Simulation summary

Task: estimate the r²SCAN+rVV10 result for Sr5In2Bi6 in Pbam.
Answer: elongation ratio of the Wulff shape 1.1, flatness of the crystal's equilibrium form 1.3, Wulff area fraction of the main facet family 35 %, weighted surface energy of the Wulff shape 0.60 J/m^2, E_f of a 5 nm nanoparticle -0.687 eV atom⁻¹ and sphericity Ψ of the equilibrium particle shape 0.93

Task: estimate the r²SCAN+rVV10 result for trigonal Al2 Ge2 O8 Pb1 in No. 147.
Answer: elongation ratio of the Wulff shape 1, flatness of the crystal's equilibrium form 1.66, Wulff area fraction of the main facet family 47 %, weighted surface energy of the Wulff shape 0.78 J/m^2, E_f of a 5 nm nanoparticle -2.233 eV atom⁻¹ and sphericity Ψ of the equilibrium particle shape 0.87